Calculated properties

At the HSE06 level, Hf incorporated on the Ti sublattice in anatase titanium(IV) oxide shows a Hf–O nearest-neighbour bond length for charge 0 of 2.02 Å and a displacement of Hf from the lattice site in charge state 0 of 0.00 Å.